At the r²SCAN level, Tm5Pd2Tl (space group P4/mmm) (remark: 4f moments left out) shows a magnetization M of 0.00 Bohr magnetons per atom.
According to GGA-PBE, B2 YIn has a magnetization M of 0.00 Bohr magnetons per atom.
According to r²SCAN, rhombohedral Sr2BiGaO6 (space group R-3, rhombohedral) has a magnetization M of 0.00 Bohr magnetons per atom.
At the r²SCAN level, tetragonal ErIr2Si2 (space group I4/mmm, tetragonal) (remark: 4f moments left out) shows a magnetization M of 0.00 Bohr magnetons per atom.
According to r2SCAN+rVV10, orthorhombic B2AsP (space group Pna2_1, orthorhombic) has a magnetization M of 0.00 Bohr magnetons per atom.
At the r²SCAN level, monoclinic HgAlF5 (space group C2/c, monoclinic) shows a magnetization M of 0.00 Bohr magnetons per atom.
According to r2SCAN+rVV10, cubic ThO (space group Fm-3m, cubic) has a magnetization M of 0.00 Bohr magnetons per atom.
According to r2SCAN+rVV10, rhombohedral Sr2PBr (space group R-3m, rhombohedral) has a magnetization M of 0.00 Bohr magnetons per atom.
At the GGA-PBE level, orthorhombic BaTh2IrPt2 (space group Cmcm, orthorhombic) shows a magnetization M of 0.00 Bohr magnetons per atom.
At the r²SCAN level, trigonal CsAc2Te3 (space group P-3m1, trigonal) shows a magnetization M of 0.00 Bohr magnetons per atom.
At the r²SCAN level, NbCo2B (space group Cmcm) shows a magnetization M of 0.00 Bohr magnetons per atom.
At the r²SCAN level, tetragonal Ac2ScSiAs (space group P4/nmm, tetragonal) (remark: the magnetic order is undecided) shows a magnetization M of 0.00 Bohr magnetons per atom.